Simulation summary

Crystal  Method  Length of the first reactant's germanium–hydrogen bond undergoing reaction [Å]  First-reactant Mayer bond order for the Ge–H bond that undergoes reaction  Ge partial charge in the first reactant (Hirshfeld scheme) [e]  Reacting H-O bond distance in reactant 2 [Å]  Mayer bond order of the reacting H-O bond in the second reactant
the gas-phase protolysis GeH3OCH3 + CH3OH → GeH2(OCH3)2 + H2  ωB97X-D3(BJ)  1.54  0.94  0.38  0.96  0.98